Computed values

DFT-r2SCAN run on Al (Fm-3m), stretched along [100] with all other stress components relaxed to a constant 8 GPa hydrostatic pressure, stress and strain in excess of their hydrostatic values finished: length of the most stretched Al–Al bond at 12.5% tensile strain = 2.893 Å, length of the most stretched Al–Al bond at 15% tensile strain = 2.925 Å